DFT results

r²SCAN+rVV10 gives CoPO3F in P63mc, no. 186 a largest atomic magnetic moment of 2.61 μ_B and a magnetisation μ0M of 0.00 T.
DFT-r2SCAN predicts that Ni8Rh3Pd2H5 in C2/m, no. 12 has a crystal density of 9.70 g/cc, a decomposition energy (negative if stable) of 100 meV atom⁻¹, a cohesive energy of 4.01 eV/atom and a DOS at EF of 0.83 per eV per atom.
DFT-r2SCAN gives LiAuO in I4/mmm, no. 139 an enthalpy of formation of -1.1 eV/atom.
DFT-PBE predicts that KB2H7 in I-4, no. 82 has an enthalpy of formation of -0.2 eV/atom.
DFT-r2SCAN predicts that Ba3ScS4Cl in I4/mcm, no. 140 has a crystal density of 4.02 g/cc, a decomposition energy (negative if stable) of 26 meV atom⁻¹ and a cohesive energy of 5.03 eV/atom.
r²SCAN+rVV10 predicts that Sr2CoSnO6 in R-3 has a computed Eg of 0.8 eV.
DFT-r2SCAN predicts that Cs2BaGe4 in I-42m, no. 121 has an enthalpy of formation of -0.2 eV/atom.
HSEsol gives Rb2CuP3S9 in P1, no. 1 an enthalpy of formation of -0.6 eV/atom.
DFT-HSE06 gives NaLi5(CO3)3 in P1, no. 1 a computed minimum vertical gap between the valence and conduction bands of 6.92 eV, a crystal density of 2.21 g/cc and a decomposition energy (negative if stable) of 23 meV atom⁻¹.
PBE+U gives Tl2MnF6 in F-43m, no. 216 an enthalpy of formation of -2.4 eV/atom.
DFT-PBE gives Li2MgAl in F-43m an enthalpy of formation of -0.1 eV/atom.
r²SCAN+U gives Li4Fe3VO8 in R-3m, no. 166 a largest atomic magnetic moment of 3.98 μ_B, a magnetisation μ0M of 1.04 T and an energy gain of the FM state over the most stable alternative spin configuration of -54 meV per magnetic atom.
DFT-r2SCAN gives Cu2NiO3 in Pmmn, no. 59 a crystal density of 6.63 g/cc and a cohesive energy of 4.35 eV/atom.
DFT-r2SCAN predicts that YMgCu4 in F-43m, no. 216 has a crystal density of 6.62 g/cc, a decomposition energy (negative if stable) of -33 meV atom⁻¹, a cohesive energy of 3.79 eV/atom and a DOS at EF of 0.39 per eV per atom.
r²SCAN+D4 predicts that Sb2Po3 in R-3m, no. 166 has a net magnetization of 0.0 μB/atom.
r²SCAN+rVV10 gives KOH·4H2O in Amm2, no. 38 (NM calculation) a crystal density of 1.83 g/cc and a cohesive energy of 3.57 eV/atom.